{"compound": "(ZnO)0.7(SnO2)0.3 glass", "method": "r2SCAN+rVV10", "remark": "a learned potential made the glass; this method failed its lab check; its conductivities tend to be low", "Allen-Feldman thermal conductivity (100 K) [W/(m K)]": 0.466, "Allen-Feldman thermal conductivity (150 K) [W/(m K)]": 0.605, "Allen-Feldman thermal conductivity (200 K) [W/(m K)]": 0.699, "Allen-Feldman thermal conductivity (250 K) [W/(m K)]": 0.763, "Allen-Feldman thermal conductivity (400 K) [W/(m K)]": 0.860, "Allen-Feldman thermal conductivity (500 K) [W/(m K)]": 0.889}
{"compound": "36.1La2O3·54.4ZrO2·9.5GeO2 glass", "method": "r2SCAN+rVV10", "remark": "a learned potential made the glass; this method failed its lab check; its conductivities tend to be low", "Allen-Feldman thermal conductivity (100 K) [W/(m K)]": 0.413, "Allen-Feldman thermal conductivity (150 K) [W/(m K)]": 0.558, "Allen-Feldman thermal conductivity (200 K) [W/(m K)]": 0.657, "Allen-Feldman thermal conductivity (250 K) [W/(m K)]": 0.724, "Allen-Feldman thermal conductivity (400 K) [W/(m K)]": 0.823, "Allen-Feldman thermal conductivity (500 K) [W/(m K)]": 0.852}
{"compound": "(In2O3)0.351(SnO2)0.649 glass", "method": "r2SCAN+rVV10", "remark": "a learned potential made the glass; this method failed its lab check; its conductivities tend to be low", "Allen-Feldman thermal conductivity (100 K) [W/(m K)]": 0.430, "Allen-Feldman thermal conductivity (150 K) [W/(m K)]": 0.568, "Allen-Feldman thermal conductivity (200 K) [W/(m K)]": 0.664, "Allen-Feldman thermal conductivity (250 K) [W/(m K)]": 0.731, "Allen-Feldman thermal conductivity (400 K) [W/(m K)]": 0.835, "Allen-Feldman thermal conductivity (500 K) [W/(m K)]": 0.867}
{"compound": "As35Sb31Te13Se21 glass", "method": "r2SCAN+rVV10", "remark": "a learned potential made the glass; this method failed its lab check; its conductivities tend to be low", "Allen-Feldman thermal conductivity (100 K) [W/(m K)]": 0.141, "Allen-Feldman thermal conductivity (150 K) [W/(m K)]": 0.148, "Allen-Feldman thermal conductivity (200 K) [W/(m K)]": 0.151, "Allen-Feldman thermal conductivity (250 K) [W/(m K)]": 0.153, "Allen-Feldman thermal conductivity (400 K) [W/(m K)]": 0.154, "Allen-Feldman thermal conductivity (500 K) [W/(m K)]": 0.155}
{"compound": "51.3Al2O3·16.8Li2O·31.9SrO glass", "method": "r2SCAN+rVV10", "remark": "a learned potential made the glass; this method failed its lab check; its conductivities tend to be low", "Allen-Feldman thermal conductivity (100 K) [W/(m K)]": 0.439, "Allen-Feldman thermal conductivity (150 K) [W/(m K)]": 0.649, "Allen-Feldman thermal conductivity (200 K) [W/(m K)]": 0.801, "Allen-Feldman thermal conductivity (250 K) [W/(m K)]": 0.911, "Allen-Feldman thermal conductivity (400 K) [W/(m K)]": 1.09, "Allen-Feldman thermal conductivity (500 K) [W/(m K)]": 1.15}
{"compound": "44ZrO2·37GeO2·19HfO2 glass", "method": "r2SCAN+rVV10", "remark": "a learned potential made the glass; this method failed its lab check; its conductivities tend to be low", "Allen-Feldman thermal conductivity (600 K) [W/(m K)]": 0.953}
{"compound": "41.8Al2O3·58.2ZrO2 glass", "method": "r2SCAN+rVV10", "remark": "a learned potential made the glass; this method failed its lab check; its conductivities tend to be low", "Allen-Feldman thermal conductivity (600 K) [W/(m K)]": 1.40}
{"compound": "Ge39Te32Se29 glass", "method": "r2SCAN+rVV10", "remark": "a learned potential made the glass; this method failed its lab check; its conductivities tend to be low", "Allen-Feldman thermal conductivity (600 K) [W/(m K)]": 0.146}
{"compound": "amorphous Si55Y36Ca9 oxide", "method": "r2SCAN+rVV10", "remark": "a learned potential made the glass; this method failed its lab check; its conductivities tend to be low", "Allen-Feldman thermal conductivity (100 K) [W/(m K)]": 0.396, "Allen-Feldman thermal conductivity (150 K) [W/(m K)]": 0.524, "Allen-Feldman thermal conductivity (200 K) [W/(m K)]": 0.608, "Allen-Feldman thermal conductivity (250 K) [W/(m K)]": 0.666, "Allen-Feldman thermal conductivity (400 K) [W/(m K)]": 0.766, "Allen-Feldman thermal conductivity (500 K) [W/(m K)]": 0.802}
{"compound": "42ZrO2·58TeO2 glass", "method": "r2SCAN+rVV10", "remark": "a learned potential made the glass; this method failed its lab check; its conductivities tend to be low", "Allen-Feldman thermal conductivity (600 K) [W/(m K)]": 0.680}
{"compound": "amorphous Sb34Ge18Se25Te23", "method": "r2SCAN+rVV10", "remark": "a learned potential made the glass; this method failed its lab check; its conductivities tend to be low", "Allen-Feldman thermal conductivity (600 K) [W/(m K)]": 0.162}
{"compound": "73SiO2·27CaO glass", "method": "r2SCAN+rVV10", "remark": "a learned potential made the glass; this method failed its lab check; its conductivities tend to be low", "Allen-Feldman thermal conductivity (100 K) [W/(m K)]": 0.441, "Allen-Feldman thermal conductivity (150 K) [W/(m K)]": 0.602, "Allen-Feldman thermal conductivity (200 K) [W/(m K)]": 0.710, "Allen-Feldman thermal conductivity (250 K) [W/(m K)]": 0.787, "Allen-Feldman thermal conductivity (400 K) [W/(m K)]": 0.922, "Allen-Feldman thermal conductivity (500 K) [W/(m K)]": 0.971}